DFT results

At the GGA-PBEsol level, monoclinic BaSnS<sub>2</sub> (010) (P2<sub>1</sub>/c) (film 12.0 angstroms in thickness) shows an ionization energy of 3.78 eV.

According to GGA-PBE, trigonal TaNbC (11-20) (P3m1) (film 4.7 angstroms in thickness) has a density of states within about 0.2 eV of the Fermi level of 0.781 states/eV per atom.